DFT results

- TiV₃Co₄Ge₄ (Pm): HSE06 density of states within about 0.4 eV of the Fermi level 0.381 states/eV per atom
- 1T-PtSe₂, +0.5% uniaxial strain along [11-20]: HSE06+D3(BJ) density of states within about 0.2 eV of the Fermi level 0.075 states/eV per atom
- SrGe₂I₆ (C2/m), +1% biaxial strain in the (001) plane: r²SCAN theoretical smallest direct gap 2.626 eV
- C₇H₆N₄Te₃ (P1̄): r²SCAN+D4 (remark: doubtful: it includes the strain energy of another functional's geometry) formation energy 0.15 eV/atom
- Co₂BiAsS₂ (P2₁): PBEsol+U hole mass (harmonic mean over directions) 0.320 m_e
- SrNbS₃ (Pm3̄m): TM formation energy -1.44 eV/atom
- Hf₂TaS₅Te (P3m1), -0.8% biaxial strain in the (0001) plane: r²SCAN+D3(BJ) density of states within about 0.2 eV of the Fermi level 0.333 states/eV per atom, energy relative to the unstrained cell 1.512 meV/atom, mean in-plane stress, positive in tension -1.385 GPa
- KBaAs (P-62m), on the lattice of KBaSb: HSE06 theoretical smallest direct gap 0.847 eV, hole mass (harmonic mean over directions) 0.364 m_e
- SnSi₆C₃Ge₄ (R3m): PET-MAD-S 1.6 (machine-learned potential) bulk modulus 105 GPa
- MnCo₄Pd (P3m1): PET-OMat-S (machine-learned potential) formation energy 0.07 eV/atom
- hexagonal Y₂O₃ (P3̄m1), -3.6% uniaxial strain along [1-100]: TM electron effective mass 0.81 m_e
- In₂GaAl₂As₅ (I4̄m2): PET-OMAD-S (machine-learned potential) elastic constant C44 39.44 GPa, Poisson's ratio (Hill average) 0.285, Vickers hardness (empirical estimate) 4.572 GPa, longitudinal speed of sound in a polycrystal 4.556 km/s, transverse speed of sound in a polycrystal 2.498 km/s, elastic Debye temperature 283.9 K